Computed values

We ran PBE on Sn3Se4Te2 [C2/m, monoclinic] (P = 1.5 GPa) (remark: doubtful) and found that its density of states within about 0.2 eV of the Fermi level is 0.121 states/eV per atom.